Crystal; Space group; Case; Functional; Remark; Result
amorphous InGaZnO4; -; "Zn atom (bonded to 4 O; 2.53 Å from the defect) at interstitial H (charge +1; as a hydroxyl; nearest metals Zn at 2.5 Å, In at 2.6 Å, Ga at 3.0 Å, In at 3.0 Å and In at 3.2 Å)"; r2SCAN; "not checked against measurements; a learned potential made the glass; includes a lasting rearrangement of the glass; without the cell's charged background, about 0.2 eV higher per unit of positive charge; with the core hole its sign may differ"; "initial-state ΔBE(Zn 1s) vs. the Zn mean in the defect-free film 0.20 eV; initial-state ΔBE(Zn 1s) vs. the same atom without the defect -0.05 eV"
Y-doped wurtzite GaN with Y on 33.3% of cation sites; -; (0001) film at +2% biaxial strain, one quasi-random Ga32Y16N48 cell, lowest unconstrained path found for polarization reversal in 48 formula units; HSE06 on r²SCAN+rVV10 geometries; not checked against measurements; polarization switching barrier 45.1 meV per formula unit
aqueous cleavage of the Si-H bond of Si(NH2)3-H (a cluster model of hydrogen-rich nitride or polysilazane) by water; -; 3 further explicit waters, in pure water, associative path; r²SCAN-D4/SMD//B3LYP-D4; this method missed its lab check; "relative Gibbs energy of IM3 at 25 °C (bond broken, new group bound to the center, separated reactants = 0) -25.8 kJ mol⁻¹; free energy of the H-transfer transition state TS4 relative to the isolated reactants at 25 °C -25.2 kJ mol⁻¹; ΔG of the product complex vs. separated reactants (25 °C) -115.3 kJ mol⁻¹"
gaseous SiCl2BrI; -; name: bromodichloroiodosilane; ωB97M-V without VV10//ωB97X-D3(BJ); -; permanent electric dipole moment 0.41 D
OH-terminated amorphous SiO2 (4.1 OH nm⁻²); -; "reaction O-H* + MoF6 → O-MoF5* + HF at a full inhibitor layer of trimethoxy(propyl)silane (bound by Si(nPr)(OMe)3 + H* → SiC5H13O2* + CH4O; 2.8 per nm²), less one molecule per cell,, 1.45 nm² cell, gas at 10 Pa"; transition-state theory on r²SCAN+rVV10; "not checked against measurements; one patch of a glass that a learned potential made; the slab has a lower form; with estimated vibrations"; "Arrhenius E_a of the reaction from the adsorbed state at 400 °C 0.83 eV; log10 of the prefactor of the reaction from the adsorbed state in s⁻¹ at 400 °C 11.1; log10 of the forward rate constant from the adsorbed state (s⁻¹) at 400 °C 4.9; decadic logarithm of the reverse reaction rate constant, k in s⁻¹, at 400 °C 9.4; log10 of the reactive uptake coefficient at 400 °C -7.2"
amorphous In-Ga oxide (In:Ga = 1:1); -; "O atom (bonded to 1 In and 2 Ga; to 1 In and 3 Ga without the defect; 3.25 Å from the defect) at interstitial H (charge +1; as a hydroxyl; nearest metals Ga at 2.4 Å, In at 2.7 Å, Ga at 2.8 Å, In at 2.9 Å and In at 3.1 Å)"; r2SCAN; "such values missed their lab check; a learned potential made the glass; includes a lasting rearrangement of the glass"; "C_Q (e²qQ/h) of ¹⁷O 3.81 MHz; EFG asymmetry parameter η 0.49"
180° (100) wall between ferroelectric domains of Pca21 orthorhombic ZrO2; -; with the tetragonal pattern kept and the polar layers in register; r²SCAN+rVV10; not checked against measurements; "domain-wall energy 214.8 mJ/m²; barrier for the whole wall to move one step, with oxygen staying in its cation tetrahedron 63.5 mJ/m²; electric field at which the rigid-wall migration barrier vanishes at 0 K, with oxygen staying inside its cation tetrahedron 5.8 MV/cm; change in polarization across the wall, with oxygen staying in its cation tetrahedron 107.4 μC cm⁻²; dilation across the domain wall 2 pm"
the reaction Co(cyclo[C(CHCH3)CHCHCHCH])* → Co* + cyclo[C(CHCH3)CHCHCHCH]* on Al/Co-terminated CoAl(110); -; -; optB88-vdW//rev-vdW-DF2; "this method puts whole depositions too far uphill; the program warned about an electronic state"; reaction energy at infinite separation of the adsorbed species 0.44 eV
gallium zinc oxide (amorphous, 1 Ga per 5 Zn); -; "Zn atom (bonded to 5 O; to 4 O without the defect; 3.98 Å from the defect) at an O vacancy holding one H (charge +1; as H on metal; the missing O was bonded to 2 Ga and 1 Zn; nearest metals Ga at 1.7 Å, Zn at 1.8 Å, Ga at 3.0 Å, Zn at 3.5 Å and Zn at 3.5 Å)"; HSE06 on r²SCAN geometries; "such values missed their lab check; a learned potential made the glass; includes a lasting rearrangement of the glass"; ⁶⁷Zn quadrupolar coupling constant C_Q -11.9 MHz
hydrogen at an interstitial site near the junction of monoclinic-phase HfO2(001) and amorphous SiO2; -; 4.4 Å into the amorphous SiO2 from interface 2, bonded to 1 O at charge +1, bonded to 1 Si at charge -1; TASK; "one site in one model; its depth differs with its charge; the same calculation in HSE06 missed its lab check"; U_eff = E(q+1) + E(q−1) − 2E(q) at q = 0 -2.52 eV
Co; No. 194; unsupported 0.74-nm-thick nanosheet with (11-20) faces, made, 6 atomic layers, 300 K, current along [0001], by projection on atomic spheres; PBEsol; -; "layer-resolved ballistic conductance fraction (layer 1 from the top) 15.7 %; layer-resolved ballistic conductance fraction (layer 2 from the top) 16.1 %; layer-resolved ballistic conductance fraction (layer 3 from the top) 18.2 %"
aqueous [Ca(C6H5O7)(H2O)5]⁻; -; "dodecahedral, singlet, ligand bound by 1 alcohol OH and 2 carboxyl O, protonated at coordinated alcohol O; ligand, in any protonation state: citrate"; B3LYP-D4/C-PCM with no outer waters; -; "d(O–H) of the most positively charged hydrogen 0.970 Å; ZPE 622.0 kJ mol⁻¹; coordination number of the Ca center 8"